An O atom (bonded to 3 In and 1 Ga; to 2 In and 1 Ga without the defect; 3.72 Å from the defect) at interstitial H (charge +1; as a hydroxyl; nearest metals In at 2.7 Å, In at 2.8 Å, In at 2.9 Å, In at 3.0 Å and In at 3.1 Å) in In-Ga-Zn oxide (amorphous, 4:1:1 metal atomic ratio) was studied in LAK on r2SCAN geometries (remark: such values missed their lab check; a learned potential made the glass; includes a lasting rearrangement of the glass), where its C_Q(¹⁷O) equals 3.22 MHz.
Ru growth on Ru(10$\bar{1}$5) by thermal ALD with alternating pulses of (p-cymene)Ru(1,3-CHD) and NH$_3$ (doses: 10 Pa for 2 s then 100 Pa for 10 s, with 5 s purges, chd: 1,3-cyclohexadiene, cymene: p-cymene) was studied in a mean-field microkinetic model on optB88-vdW//rev-vdW-DF2 (worse than guessing on published processes) (remark: this model missed its lab check; every site acts as a step edge in the model; the precursor already loosens a ligand as it lands; the model has no sink for the precursor's carbon, so any that stays limits growth; no growth of Ru, with solid C favoured; that may be false, as this functional puts deposition too far uphill), where its net Ru atom uptake per ALD cycle at 100 °C equals 0.00 atoms/nm².
Within LAK + Boltzmann transport, fcc Ir(100) with a flat, clean surface (primitive surface cell) (remark: the same calculation in r2SCAN missed its lab check) is found to have a 1 - p (0 for a specular surface) of 0.275, a thickness-normalized surface resistivity contribution, Δρ·t per surface, thick film of 2.07 μΩ cm nm, a diffuse fraction (1 − p) for the unrelaxed atomic positions, 0 for mirror-like reflection of 0.284 and a surface-scattering contribution to the resistivity–thickness product per surface, thick-film limit, for fully diffuse scattering (p = 0) of 7.51 μΩ cm nm.
Within r2SCAN+rVV10, w-AlN:Y with Y at 25% of cation sites, located in every other (0001) cation plane (no external stress, supercell composition Al$_{36}$Y$_{12}$N$_{48}$) is found to have a longitudinal bulk acoustic wave velocity along the c axis, open circuit of 8.78 km s⁻¹.
Within r2SCAN+rVV10, a polar o-phase (Pca21) Hf$_{0.5}$Zr$_{0.5}$O$_2$ (100) film with 6 layers of metal ions and vacuum on both sides (both faces modified, each with 1 × (2 Cl replacing one O) per 26 Å² cell, Hf and Zr occupying alternate planes, polar along c) (remark: not checked against measurements) is found to have a layer-averaged bond length for cation layer 1 (layer 1 at the positive polar face) of 2.160 angstrom, a layer-averaged bond length for cation layer 2 (layer 1 at the positive polar face) of 2.142 angstrom, a layer-averaged bond length for cation layer 3 (layer 1 at the positive polar face) of 2.141 angstrom, a layer-averaged bond length for cation layer 4 (layer 1 at the positive polar face) of 2.142 angstrom, a layer-averaged bond length for cation layer 5 (layer 1 at the positive polar face) of 2.142 angstrom and a layer-averaged bond length for cation layer 6 (layer 1 at the positive polar face) of 2.154 angstrom.
An O atom (bonded to 1 In and 3 Zn; to 1 Ga and 3 Zn without the defect; 2.61 Å from the defect) at an O vacancy (charge +2; the missing O was bonded to 1 In, 2 Ga and 1 Zn; nearest metals Zn at 2.0 Å, In at 2.1 Å, Ga at 2.2 Å, Ga at 2.3 Å and In at 3.7 Å) in amorphous In-Ga-Zn oxide (In:Ga:Zn = 3:1:2) was studied in LAK on r2SCAN geometries (remark: such values missed their lab check; a learned potential made the glass; includes a lasting rearrangement of the glass), where its C_Q(¹⁷O) equals 4.52 MHz.
Within transition-state theory on HSE06-D3(BJ)//r2SCAN+rVV10, the reaction O-[C3H9Si]* + MoCl5 → O-MoCl4* + [C3H9Si]Cl at a full inhibitor layer of (dimethylamino)trimethylsilane (bound by SiMe3(NMe2) + H* → SiC3H9* + C2H7N; 2.8 per nm²) on amorphous SiO$_2$ surface bearing 4.1 OH groups per nm² (cell footprint 1.45 nm², gas pressure set to 10 Pa) (remark: not checked against measurements; one patch of a glass that a learned potential made; the slab has a lower form; with estimated vibrations) is found to have a log10 of net reaction events per site per second at 250 °C, disregarding competing reactions of -11.1, a log10 of net reaction events per site per second at 400 °C, disregarding competing reactions of -8.7 and a log10 of net reaction events per site per second at 550 °C, disregarding competing reactions of -7.2.
Within transition-state theory on r2SCAN+rVV10, the reaction Hf(NMe2)4 → C8H23HfN4* + H* (by C-H scission; Hf(NMe2)4 = tetrakis(dimethylamido)hafnium) at a full inhibitor layer of (dimethylamino)trimethylsilane (bound by SiMe3(NMe2) → SiC5H14N* + ½ H2; 2.0 per nm²), less one molecule per cell, on bare W(110) slab (cell footprint 1.48 nm², gas pressure set to 10 Pa) (remark: not checked against measurements; an unconfirmed saddle; with estimated vibrations) is found to have an Arrhenius activation energy E$_a$ with the adsorbed state as initial state, T = 250 °C of 0.34 eV, a log10(A / s⁻¹) for the reaction from the adsorbed state at 250 °C of 13.1, a log10 of the rate constant from the adsorbed state in s⁻¹ at 250 °C of 9.8, a log10(k$_{rev}$/s⁻¹) at 250 °C of 4.6 and a log10 of the reactive uptake coefficient at 250 °C of 0.0.
Within DFT (r2SCAN), oxygen at a Σ7 (321)[$\bar{1}$11] symmetrical tilt grain boundary in face-centered cubic copper (interstitial occupancy, solute areal density of 4.18×10¹⁴ cm⁻²) (remark: the solute changed the boundary's structure) is found to have a shortest O-Cu contact of 1.99 angstrom, a Q$_{Bader}$ of solute O of -1.09 e and a dilation normal to the GB plane relative to the clean GB of 0.19 angstrom.
Within DFT (r2SCAN), an O vacancy (charge +1; the missing O was bonded to 1 Ga and 3 Zn; nearest metals Zn at 1.8 Å, Ga at 1.8 Å, Zn at 2.4 Å, Zn at 2.7 Å and Zn at 3.3 Å) in amorphous In-Ga-Zn oxide (In:Ga:Zn = 1:3:6) (remark: not checked against measurements; a learned potential made the glass; this form is never the stable one in HSE06) is found to have a standard deviation of the full EPR spectrum due to In, Ga and H hyperfine splittings of 56.5 mT, a standard deviation of the full EPR spectrum due to In, Ga and H hyperfine splittings excluding the largest-contributing nucleus of 3.6 mT and an unpaired-spin participation ratio relative to the cell size (about 150 atoms) of 0.052.
Within ωB97M-V//r2SCAN+rVV10, the reaction Si-H* + HfCl4 → Si-Cl* + HfHCl3 at a full inhibitor layer of butylphosphonic acid (bound by BuPO3H2 + H* → PC4H10O3* + H2; 5.1 per nm²) on 2×1-reconstructed Si(100) with both atoms of each dimer terminated by one H apiece (in-plane cell area 1.18 nm²) (remark: not checked against measurements) is found to have a ΔE$_{rxn}$ (separated reactants → separated products) of 2.37 eV.
initially clean Ge(100)-p(2×2) with buckled dimers after adsorption of 18.8 O atoms per nm² (1.28 nm² slab cell) was studied in r2SCAN+rVV10 (remark: a rebuilt layer, which a real surface needn't reach; from a provisional projection), where its mean ICOHP of the intact Ge–Ge back bonds before modification, for surface Ge bonded to 1 O of the added atoms equals -5.11 eV and its ⟨ICOHP⟩ of intact Ge–Ge backbonds, after modification, surface Ge with 1 added O equals -5.20 eV.
Within r2SCAN+SOC + Boltzmann transport, Mg$_2$Rh (space group I4/mmm, No. 139) (remark: the same calculation in r2SCAN missed its lab check) is found to have an electron mean free path in the a direction at 295 K, as the ρλ product over the electron-phonon resistivity of 21.7 nm, an EMFP at 295 K, ∥ c (ρλ product / phonon-limited resistivity) of 21.9 nm, a current-weighted electron mean free path along the a axis at 295 K of 23.0 nm and a current-weighted electron mean free path along the c axis at 295 K of 23.0 nm.
Within r2SCAN+rVV10, Hf$_{0.5}$Zr$_{0.5}$O$_2$ in the monoclinic P21/c phase with cation-site fractions of 12.5% Al and 6.25% Ti and a compensating O-site vacancy fraction of 3.12% (fully relaxed, single Hf$_{13}$Zr$_{13}$Al$_4$Ti$_2$O$_{62}$ SQS) is found to have an effective coordination of Ti atoms of 5.5, an average length of bonds to Ti of 1.963 angstrom, an effective coordination of O atoms of 3.2 and an average length of bonds to O of 2.075 angstrom.
The reaction Hf(NMe2)4 → C8H23HfN4* + H* (by C-H scission; Hf(NMe2)4 = tetrakis(dimethylamido)hafnium) at a full inhibitor layer of bis(dimethylamino)dimethylsilane (bound by SiMe2(NMe2)2 → SiC4H12N* + C2H6N*; 1.3 per nm²) on clean C54-TiSi$_2$(001) (cell footprint 1.57 nm², gas pressure set to 10 Pa) was studied in transition-state theory on rev-vdW-DF2//r2SCAN+rVV10 (remark: not checked against measurements; a product has no bond to the surface, and might desorb; the slab has a lower form; with estimated vibrations), where its log10(k$_{rev}$/s⁻¹) at 250 °C equals 10.5.
Within PBEsol ΔSCF on r2SCAN+rVV10 geometries, an O atom (bonded to C and Hf; accepting an H bond from O; one of 4 alike) of intact adsorbed Hf(OEt)4 on hydroxylated α-Al$_2$O$_3$(0001) (15.3 bridging OH/nm²) (adsorbed at a surface density of 0.73 × 10¹⁴ per cm²) (remark: its lab check passed, but had no case like this) is found to have an O 1s core ionization energy (relative to the vacuum level of the surface with no adsorbate, calibrated using one experimental peak) of 535.93 eV and a ΔBE(O 1s) vs. the substrate peak of 1.59 eV.
a short-circuited Al(111)/ZrO$_2$(111)/Al(111) capacitor with the film in the ferroelectric Pca2_1 phase (t$_{FE}$ = 6 cation layers, Al (fcc) strained to the FE, abrupt interfaces, single domain, P referenced to Fm-3m fluorite) was studied in r2SCAN+rVV10 (remark: this method missed its lab check; includes any change in the interface's bonding), where its Φ$_n$(P away from electrode) − Φ$_n$(P toward electrode) equals -0.11 eV, its electron barrier for polarization away from the electrode minus that for polarization toward it, with the difference scaled to a thick film equals -0.10 eV and its λ$_{eff}$ equals -0.015 angstrom.
an adlayer of Cp on Al/Ir-terminated IrAl(110) (slab cell with a surface area of 1.79 nm²) was studied in rev-vdW-DF2, where its work function at a coverage of 0.6 per nm² equals 4.76 eV, its average Bader charge per adsorbate at a coverage of 0.6 nm⁻² equals -0.37 e, its work function at a coverage of 1.1 per nm² equals 4.42 eV, its average Bader charge per adsorbate at a coverage of 1.1 nm⁻² equals -0.59 e, its work function at a coverage of 1.7 per nm² equals 4.20 eV and its average Bader charge per adsorbate at a coverage of 1.7 nm⁻² equals -0.56 e.
Within r2SCAN-D4//ωB97X-D3(BJ), the reactant complex for gas-phase oxidative addition of CH$_3$OH to Ni(CO)$_3$ to give NiH(CH$_3$O)(CO)$_3$ (singlet spin state) (remark: not checked against measurements) is found to have a ΔH_298 with respect to the isolated reactants of -43.5 kJ mol⁻¹.
Within ωB97M-V//ωB97X-D3(BJ), the gas-phase EI fragmentation pathway BF(NH$_2$)$_2$ + e⁻ → [BF(NH$_2$)]⁺ + NH$_2$ + 2e⁻ (remark: not checked against measurements) is found to have a thermochemical threshold E$_{th}$(0 K) of 12.68 eV.
Within DFT (r2SCAN), an O atom (of a hydroxyl; neighbours Zn at 2.10 Å (which has 4 O), In at 2.18 Å (6 O), In at 2.35 Å (5 O); H at 0.996 Å; 1.0 Å from the defect) at interstitial H (charge +1; as a hydroxyl; nearest metals Zn at 2.2 Å, Zn at 2.5 Å, In at 2.6 Å, In at 2.8 Å and In at 2.8 Å) in amorphous In-Ga-Zn oxide (In:Ga:Zn = 1:1:2) (remark: such values missed their lab check; a learned potential made the glass) is found to have a C_Q(¹⁷O) of -4.29 MHz and an asymmetry parameter η of the electric field gradient tensor of 0.57.
an interstitial O2 molecule in amorphous InGaZnO4 (at a site beside a void where it rests at charge 0 as a triplet O2 molecule, with O bonded to In at 2.62 Å, and O bonded to no metal) was studied in DFT (r2SCAN) (remark: a learned potential made the glass; not checked against measurements, and a related check on crystals missed; one site in one model), where its acceptor level (0/−1) below E$_c$ equals 0.46 eV.
Be on Al's site in zinc-blende AlP (space group F-43m) (with the pure elements as reservoirs) was studied in r2SCAN with HSE06 band edges (remark: not checked against measurements), where its formation energy (E$_F$ = E$_g$/2) equals 1.28 eV and its thermodynamically stable charge state at E$_F$ = E$_{VBM}$ + E$_g$/2 equals -1 e.
Within PBE0-D3(BJ)/SMD//B3LYP-D4, the reaction of the GeO$_2$ model cluster Ge(OH)$_3$-OGe(OH)$_3$ with two molecules of HF in water that breaks the Ge–O bond (associative mechanism, 3 additional explicit waters, preformed etchant complex at 1 mol/L) (remark: this method missed its lab check; the change with temperature is unreliable) is found to have a log₁₀(k$_{TST}$/s⁻¹) per bond (80 °C, [preassociated etchant] = 1 M) of 5.7.